DFT results

compound	space group	case	method	remark	net spin on the atom (in its Voronoi cell) [electrons]
HfO2	No. 29	titanium-hydrogen pair (Ti_Hf–H_i), charge -2, spin 1/2, about C1 symmetry, nucleus: Hf with 7 O at 2.05 to 2.29 Å, 3.39 Å from the atom with the most spin	PBEsol on HSE06 geometries	the electron may be partly the host's own	0.007
4H-SiC	-	ruthenium interstitial defect (Ru_i), 4H polytype, charge +1, spin 1/2, about Cs symmetry, nucleus: Si with 4 C at 1.84 to 1.88 Å, 4.01 Å from the atom with the most spin	DD-PBE0 on HSE06 geometries	-	0.029
HfZrO4	Pc	W on Hf's site next to interstitial O, polar orthorhombic phase, Hf and Zr in alternate (001) planes, charge +1, spin 1/2, about C1 symmetry, nucleus: Zr with 8 O at 2.13 to 2.46 Å, 4.4 Å from the atom with the most spin	DD-PBE0 on HSE06 geometries	this charge is never the stable one	0.012